Computed values

Pd2S3Cl (C2/m); HSE06; computed band gap 1.16 eV
BaHgPb (P63/mmc, #194); r2SCAN; ρ 8.47 g/cc; cohesive energy E_c 2.41 eV atom⁻¹; total density of states (TDOS) at E_F 0.069 per eV per atom
Li5NiN2 (P-3m1, #164); PBE; enthalpy of formation -0.35 eV atom⁻¹
Ba4As2O (I4mm, #107); r2SCAN+rVV10; enthalpy of formation -1.81 eV atom⁻¹
CuCoF6 (P2/c, #13); r2SCAN+U; enthalpy of formation -1.90 eV atom⁻¹
IrBi2 (P21/c, #14); r2SCAN; enthalpy of formation -0.06 eV atom⁻¹
Rb2PdC2 (P-3m1, #164); r2SCAN; K_0 34 GPa
BaSi3P2Se4 (C2, #5); r2SCAN; magnetization M 0.00 μB/atom